Simulation summary

According to RPBE + dilute-defect thermodynamics with r²SCAN vibrations, a platinum vacancy in trigonal Pt2Al3 [P-3m1, no. 164] (remark: the same calculation in r2SCAN missed its lab check on diffusion in compounds) has a log10 of the equilibrium concentration per lattice site at 400 °C (stoichiometric crystal) of -10.2, a log10 of the equilibrium concentration per lattice site at 400 °C (0.2 at.% excess Al) of -4.8 and a log10 of the equilibrium concentration per lattice site at 400 °C (0.2 at.% excess Pt) of -17.5. According to PBEsol + dilute-defect thermodynamics with r²SCAN vibrations, a silicon vacancy in tetragonal Mo5Si3 [I4/mcm, no. 140] (multiplicity 4, site-symmetry group 422) (remark: the same calculation in r2SCAN missed its lab check on diffusion in compounds) has a log10 of the equilibrium concentration per lattice site at 400 °C (stoichiometric crystal) of -12.1, a log10 of the equilibrium concentration per lattice site at 400 °C (0.2 at.% excess Mo) of -8.2 and a log10 of the equilibrium concentration per lattice site at 400 °C (0.2 at.% excess Si) of -16.1.